Computed values

formula, method, remark, conduction offset (film less substrate) [eV]
cubic InP(110) deposited on cubic ZnSe(110), r2SCAN+rVV10 with dielectric-dependent hybrid r2SCAN band edges, this method missed its lab check, -0.45
zinc-blende ZnTe(110) deposited on chalcopyrite CuInTe₂(110), HSE06 hybrid DFT, this method missed its lab check, 0.78
cubic Si(110) deposited on tetragonal CuInS₂(110), r2SCAN+rVV10 with HSE06 band edges, this method missed its lab check, 0.35
F-43m CdS(110) on F-43m CdSe(110), HSE06 hybrid DFT, this method missed its lab check, 0.11